Calculated properties

Q: What does r2SCAN give for the Ca-Ni-Zn compound CaNi4Zn8 in I4/mmm, tetragonal?
A: The principal EFG component Vzz at the Ca site is 2.30 ×10²¹ V/m², the EFG asymmetry parameter η at the Ca site is 0.00, the absolute value of the nuclear quadrupole coupling constant of calcium is 2.27 MHz, the highest Ca NQR frequency is 0.487 MHz, the principal EFG component Vzz at the Ni site is -3.27 ×10²¹ V/m² and the EFG asymmetry parameter η at the Ni site is 0.02.

Q: What does r2SCAN give for NaYGe2O6 in C2/c?
A: The principal EFG component Vzz at the Ge site is -8.38 ×10²¹ V/m², the EFG asymmetry parameter η at the Ge site is 0.20, the absolute value of the nuclear quadrupole coupling constant of germanium is 39.7 MHz and the highest Ge NQR frequency is 6.60 MHz.

Q: What does r2SCAN+U+rVV10 give for the rubidium silver copper chloride Rb2AgCuCl6 in I4/mmm, tetragonal?
A: The principal EFG component Vzz at the Cu site is -8.30 ×10²¹ V/m², the EFG asymmetry parameter η at the Cu site is 0.06, the absolute value of the nuclear quadrupole coupling constant of copper is 44.1 MHz and the highest Cu NQR frequency is 22.1 MHz.

Task: estimate the r2SCAN result for the lithium calcium bismuth oxide Li2Ca3BiO6 in C2/m, monoclinic.
Answer: principal EFG component Vzz at the Li site 0.05 ×10²¹ V/m², EFG asymmetry parameter η at the Li site 0.55, absolute value of the nuclear quadrupole coupling constant of lithium 0.044 MHz, highest Li NQR frequency 0.023 MHz, principal EFG component Vzz at the Bi site -5.74 ×10²¹ V/m² and EFG asymmetry parameter η at the Bi site 0.57

Task: estimate the r2SCAN result for the La-Mg-Ag-Au compound LaMg2AgAu4 in R-3m, rhombohedral.
Answer: principal EFG component Vzz at the La site -3.84 ×10²¹ V/m², EFG asymmetry parameter η at the La site 0.00, absolute value of the nuclear quadrupole coupling constant of lanthanum 19.1 MHz, highest La NQR frequency 4.10 MHz, principal EFG component Vzz at the Mg site 1.84 ×10²¹ V/m² and EFG asymmetry parameter η at the Mg site 0.00

Task: estimate the r2SCAN+U result for BaCo(CO3)2 in P-1, triclinic.
Answer: principal EFG component Vzz at the Ba site 0.87 ×10²¹ V/m², EFG asymmetry parameter η at the Ba site 0.50, absolute value of the nuclear quadrupole coupling constant of barium 4.97 MHz, highest Ba NQR frequency 2.58 MHz, principal EFG component Vzz at the Co site 8.90 ×10²¹ V/m² and EFG asymmetry parameter η at the Co site 0.44

Q: What does r2SCAN give for the Nb-Ni-Al compound NbNi15Al4 in P4/mmm, tetragonal?
A: The principal EFG component Vzz at the Nb site is 1.35 ×10²¹ V/m², the EFG asymmetry parameter η at the Nb site is 0.00, the absolute value of the nuclear quadrupole coupling constant of niobium is 10.5 MHz and the highest Nb NQR frequency is 1.74 MHz.

Task: estimate the r2SCAN result for the Ca-Pd-Hg compound Ca2Pd2Hg in Immm, orthorhombic.
Answer: principal EFG component Vzz at the Ca site -1.84 ×10²¹ V/m², EFG asymmetry parameter η at the Ca site 0.90, absolute value of the nuclear quadrupole coupling constant of calcium 1.82 MHz, highest Ca NQR frequency 0.355 MHz, principal EFG component Vzz at the Pd site 11.5 ×10²¹ V/m² and EFG asymmetry parameter η at the Pd site 0.64

Q: What does r2SCAN give for the Mg-Ag-In compound MgAgIn2 in R-3m, rhombohedral?
A: The principal EFG component Vzz at the In site is -11.7 ×10²¹ V/m², the EFG asymmetry parameter η at the In site is 0.00, the absolute value of the nuclear quadrupole coupling constant of indium is 218 MHz and the highest In NQR frequency is 36.4 MHz.

Q: What does r2SCAN give for the Nb-Mn compound Nb3Mn in Immm, orthorhombic?
A: The principal EFG component Vzz at the Mn site is 1.81 ×10²¹ V/m², the EFG asymmetry parameter η at the Mn site is 0.35, the absolute value of the nuclear quadrupole coupling constant of manganese is 14.4 MHz and the highest Mn NQR frequency is 4.23 MHz.

Q: What does r2SCAN+U give for the rubidium iron neptunium oxide Rb2FeNpO6 in Fm-3m, cubic?
A: The principal EFG component Vzz at the Rb site is 0.011 ×10²¹ V/m², the EFG asymmetry parameter η at the Rb site is 0.00, the absolute value of the nuclear quadrupole coupling constant of rubidium is 0.034 MHz, the highest Rb NQR frequency is 0.017 MHz, the principal EFG component Vzz at the Fe site is -0.043 ×10²¹ V/m² and the EFG asymmetry parameter η at the Fe site is 0.00.

Q: What does r2SCAN give for the lithium americium selenide LiAmSe2 in R-3m, rhombohedral?
A: The principal EFG component Vzz at the Li site is 0.02 ×10²¹ V/m², the principal EFG component Vzz at the Se site is 0.61 ×10²¹ V/m² and the EFG asymmetry parameter η at the Se site is 0.00.